DFT results

Task: estimate the r²SCAN result for Ga3Nb4Ti2C3 (space group C2/c).
Answer: formation energy -0.7 eV/atom

Q: What does r²SCAN give for PtPd8Mn2 (space group C2/m)?
A: The formation energy is -0.3 eV/atom.

Q: What does r2SCAN+rVV10 give for C18H8N4O2 (space group C2/m)?
A: The formation energy is 0.0 eV/atom.

Q: What does r²SCAN give for Zn11AuLa (space group C2/m)?
A: The formation energy is -0.2 eV/atom.

Task: estimate the r²SCAN result for Pt12NbMg3 (space group P4/mmm).
Answer: formation energy -0.7 eV/atom

Task: estimate the r2SCAN+rVV10 result for SrBi2SnS6 (space group R3).
Answer: formation energy -0.8 eV/atom

Task: estimate the r²SCAN result for ScHfZn2 (space group P4/mmm).
Answer: formation energy -0.3 eV/atom

Q: What does r2SCAN+rVV10 give for Fr3TlCl4 (space group P2/c)?
A: The formation energy is -1.9 eV/atom.

Task: estimate the r²SCAN result for ZrHfSb (space group I4/mmm).
Answer: formation energy -0.6 eV/atom

Task: estimate the r²SCAN result for GaBa4O (space group Pmn21).
Answer: formation energy -1.1 eV/atom

Task: estimate the r²SCAN result for Sc2Y6La (space group P-62m).
Answer: formation energy 0.1 eV/atom

Q: What does r²SCAN give for PdZr2Ge2 (space group P4/mbm)?
A: The formation energy is -0.8 eV/atom.